Calculated properties

Formula & Space group & Case & Functional & Remark & Result \\
\hline
orthorhombic Cd3 S1 Te2 & Imm2 & Li$_{\mathrm{i}}^{0}$ defect, 30-atom cell & DFT-HSE06 & - & calculated widest gap near the Fermi level 1.323 eV; calculated gap between filled and empty levels 0.000 eV \\
InGa6AlSb8 & P1 & neutral Sb vacancy (site 3 of 8), 32-atom cell & DFT-r2SCAN & - & calculated gap between filled and empty levels 0.000 eV \\
W2NbGe2Si4 & Fmm2 & - & rSCAN & - & volume 14.3 Å³/atom \\
tetragonal As2 Ge2 Hf1 Zr1 & P4mm & Xe$_{\mathrm{i}}^{0}$ defect, 24-atom cell & r²SCAN+rVV10 & - & density of states within about 0.4 eV of the Fermi level 0.279 states/eV per atom \\
cubic ordered FeGa$_{0.5}$Al$_{0.5}$ & Pm$\bar{3}$m & v$_{\mathrm{Al}}^{0}$ defect (site 2 of 2), 32-atom cell & DFT-PBEsol & doubtful & net spin moment of the cell 12.04 μB \\
WReS4 & P-1 & sheet, 2 layers & TM & - & ionization energy 5.72 eV \\
monoclinic Ag2 Al1 Cu3 & P2/m & (110) face, 9.4 Å film & HSE12 & - & work function 4.43 eV \\
Pt5Ni7 & C2/m & - & MEAM (force field) & - & bulk modulus 222 GPa \\